Simulation summary

DFT (LDA) run on chalcopyrite ZnGeAs2, under 0.5 GPa pressure finished: bulk modulus = 78 GPa
revTPSS run on PbCa2CuSi2O8 (P-3m1) finished: net spin moment = 0.07 Bohr magnetons per atom
SevenNet-0 (machine-learned potential) run on Ta5Cr4 (I4/mmm) finished: E_form = 0.02 eV per atom
HISS run on Zr2AlO (P63/mmc), on the lattice of Ti2AlO finished: theoretical E_gap = 0.00 eV
optPBE-vdW run on CaMgCu2As2 (P-3m1) finished: electronic density of states near the Fermi level (within about 0.2 eV) = 0.059 states/eV per atom
r2SCAN+D3(BJ) run on SO3 (P21/c), +1% uniaxial deformation along [001] finished: electron effective mass m* = 0.79 m0
CAM-B3LYP run on Mg2CdS2Te (Cmc21), on the lattice of Mg2ZnS2Te finished: theoretical Eg^dir = 6.087 eV
r2SCAN+rVV10 run on Ca2CoCuO4 (Immm), Immm order with 100% unlike pairs finished: net spin moment = 0.38 Bohr magnetons per atom
DFT (LDA) run on HgInGa4Te8 (P-42m) (remark: doubtful: it includes the strain energy of another functional's geometry) finished: E_form = -0.21 eV per atom
PBEsol+DMFT run on Co7Cu (Fm-3m) finished: max. long-lived d moment (PM state) = 0.901 Bohr magnetons, maximum instantaneous local moment of a d shell = 1.641 Bohr magnetons, effective mass enhancement = 2.609
PBE0-1/3 run on Pb2MgZn3S6 (Pm), in the Cd2MgZn3S6 lattice finished: theoretical E_gap = 2.99 eV
SG4 run on Hf2Ti4AgSb (Pm) finished: volume = 18.0 Å³ per atom
PET-OMAD-S (machine-learned potential) run on Ag2Ga2STe3 (P1), P1 order with 58% unlike pairs finished: volume = 27.7 Å³ per atom
PBEsol+DMFT run on Hg2RhAl3 (R-3m), under 10 GPa pressure finished: max. long-lived d moment (PM state) = 0.007 Bohr magnetons, maximum instantaneous local moment of a d shell = 1.030 Bohr magnetons, effective mass enhancement = 1.020
DFT-HSE06 run on Sc4RhAu2Ga (R-3m) finished: electronic density of states near the Fermi level (within about 0.2 eV) = 0.488 states/eV per atom, arithmetic mean of the Voigt and Reuss shear moduli = 41.90 GPa, Young's modulus E in the Hill approximation = 111.7 GPa, c11 = 170.8 GPa, c12 = 91.51 GPa, c13 = 70.31 GPa
DFT-PBEsol run on Re2S2SeTe, atomically thin sheet (remark: doubtful) finished: work function = 4.60 eV
TM run on Sc2FeTl4Sn2 (I4/mmm) (remark: doubtful: the cell isn't fully relaxed) finished: net spin moment = 0.18 Bohr magnetons per atom
DFT-r2SCAN run on Ti4MnMoNi2 (P4/mmm) finished: electronic density of states near the Fermi level (within about 0.2 eV) = 0.673 states/eV per atom, arithmetic mean of the Voigt and Reuss shear moduli = 59.37 GPa, Young's modulus E in the Hill approximation = 160.1 GPa, c11 = 262.3 GPa, c12 = 172.3 GPa, c13 = 102.9 GPa
SevenNet-0 (machine-learned potential) run on TiNb6C2N5 (Imm2) finished: lowest ω_opt(Γ) (< 0 if imaginary) = -141.1 cm^-1
DFT-HSE06 run on Ba3LaZn4 (P4/mmm) (remark: doubtful: it includes the strain energy of another functional's geometry) finished: E_form = -0.17 eV per atom
PBEsol+DMFT run on MnFe2Ni (P4/mmm), +1.6% biaxial strain in the (001) plane finished: max. long-lived d moment (PM state) = 1.168 Bohr magnetons, maximum instantaneous local moment of a d shell = 2.214 Bohr magnetons, effective mass enhancement = 2.442
DFT-PBEsol run on Ba2Au6SiGe (P4mm), under 4 GPa pressure (remark: doubtful: the k-mesh, or the interpolation on it, may be too coarse) finished: electronic density of states near the Fermi level (within about 0.2 eV) = 0.416 states/eV per atom
BLYP run on NbSi2O6 (P-31m) finished: electronic density of states near the Fermi level (within about 0.2 eV) = 0.623 states/eV per atom
DFT-PBEsol run on Ca2ScCu4Ge3 (P-4m2) finished: bulk modulus = 84 GPa
vdW-DF2 run on Ag2ZnSi2 (C2/m) (remark: doubtful: this method may have relaxed the cell to another structure than the given one) finished: electronic density of states near the Fermi level (within about 0.2 eV) = 0.334 states/eV per atom
DFT-r2SCAN run on Ti2CrCoPt2Al2 (F222) (remark: doubtful: it includes the strain energy of another functional's geometry) finished: E − E(P-4m2 ordering) = 75.77 meV per atom
DFT-r2SCAN run on Zn2TaN3 (C2/m) finished: hole effective mass (harmonic mean over directions) = 0.533 m0
GW (G0W0 from r2SCAN) run on Pb3MgS4 (Cmmm) finished: theoretical E_gap = 0.94 eV
AM05 run on TiIr (Pm-3m), under 8 GPa pressure finished: optical reflectance for 589 nm light = 44.88 %, refractive index n (λ = 589 nm) = 3.709, k (589 nm) = 2.178, refractive index n (λ = 193 nm) = 1.091, k (193 nm) = 2.674
HSE12 run on SbOBr (P4/nmm), under biaxial strain of +4.5% in the (001) plane finished: electron effective mass m* = 0.34 m0
PET-OMat-S (machine-learned potential) run on Y3Pd4As4 (Immm) finished: lowest ω_opt(Γ) (< 0 if imaginary) = -55.26 cm^-1
MACE-MPA-0 (machine-learned potential) run on TiIrCoCu (Pmmm) finished: volume = 13.1 Å³ per atom